DFT results

1. Ca3Mn2N4 (#12): DFT-r2SCAN 11 component of the elastic stiffness tensor in Voigt notation 174 GPa, 12 component of the elastic stiffness tensor in Voigt notation 61.3 GPa, 13 component of the elastic stiffness tensor in Voigt notation 62.0 GPa, 22 component of the elastic stiffness tensor in Voigt notation 150 GPa, 23 component of the elastic stiffness tensor in Voigt notation 34.3 GPa, 33 component of the elastic stiffness tensor in Voigt notation 232 GPa
2. Ca2NiPtO6 (#12): r2SCAN+U 11 component of the elastic stiffness tensor in Voigt notation 220 GPa, 12 component of the elastic stiffness tensor in Voigt notation 99.3 GPa, 13 component of the elastic stiffness tensor in Voigt notation 133 GPa, 22 component of the elastic stiffness tensor in Voigt notation 193 GPa, 23 component of the elastic stiffness tensor in Voigt notation 91.0 GPa, 33 component of the elastic stiffness tensor in Voigt notation 228 GPa
3. Sc2RuSnC (P4/mmm): DFT-r2SCAN 11 component of the elastic stiffness tensor in Voigt notation 231 GPa, 12 component of the elastic stiffness tensor in Voigt notation 47.2 GPa, 13 component of the elastic stiffness tensor in Voigt notation 89.6 GPa, 33 component of the elastic stiffness tensor in Voigt notation 358 GPa, 44 component of the elastic stiffness tensor in Voigt notation 57.5 GPa, 66 component of the elastic stiffness tensor in Voigt notation 40.6 GPa
4. RuMo2S4 (#2): DFT-r2SCAN 45 component of the elastic stiffness tensor in Voigt notation 0.1 GPa, 46 component of the elastic stiffness tensor in Voigt notation -1.2 GPa, 56 component of the elastic stiffness tensor in Voigt notation -1.4 GPa